First-principles data

With r2SCAN, we obtain for the Pd-Pt-Cu compound Pd$_{2}$Pt$_{2}$Cu [Immm] a mean interband ε2 from 800 to 2500 nm of 72.

Calculations on the Ca-Mg-Ag-Zn compound CaMgAgZn$_{2}$ [Imm2] with r2SCAN yield a nearest neighbours (Ag–Zn) of 2.57 Å, a nearest neighbours (Zn–Zn) of 2.64 Å, a nearest neighbours (Mg–Zn) of 2.69 Å and a nearest neighbours (Ca–Zn) of 3.19 Å.

With r2SCAN, we obtain for Ni3PtSi4 [P21/m] a reflectance (450 nm) of 46 %, a reflectance (550 nm) of 49 %, a reflectance (633 nm) of 48 % and a reflectance (650 nm) of 48 %.

Calculations on Na2O2·8H2O [C2/c] with r2SCAN+rVV10 yield a mean electron effective mass of 0.78 m_e.

Calculations on BaCaCo$_{2}$Fe$_{2}$O$_{7}$ [P1] with HSE06 yield a sizes of the largest moments within atomic spheres (Fe) of 3.74 μB, a sizes of the largest moments within atomic spheres (Co) of 2.44 μB and a sizes of the largest moments within atomic spheres (O) of 0.26 μB.

Calculations on C$_{5}$H$_{4}$CuN$_{3}$O [Pnma] with r2SCAN+rVV10 yield a mean Bader charge (Cu) of 0.83 e, a mean Bader charge (C) of 0.81 e, a mean Bader charge (O) of -1.26 e, a mean Bader charge (N) of -1.36 e and a mean Bader charge (H) of 0.11 e.

With r2SCAN, we obtain for the Ba-Ag-Sn compound Ba$_{4}$Ag$_{3}$Sn [Pmm2] a resistivity times mean free path along worst axis of 77.7 ×10⁻¹⁶ Ω m².

With HSE06, we obtain for ScWN$_{3}$ (scandium tungsten nitride) [P2$_{1}$/m] a calculated least direct gap of 2.10 eV, a calculated band gap with spin-orbit coupling of 2.10 eV and a calculated least direct gap with spin-orbit coupling of 2.10 eV.